DFT results

MgHg3S2Se2 [Cmm2] / HSE06 / calculated band gap 0.99 eV
W6Zr7O30 [P3] / r²SCAN / enthalpy of formation -2.86 eV per atom
Sc2MgO [R-3m] / PBEsol / volume 16.9 Å^3/atom
LiCo2Zr2 [Immm] / PET-OMat-S (machine-learned potential) / lowest Γ-point phonon frequency excluding acoustic modes (imaginary reported as negative) 133.6 cm^-1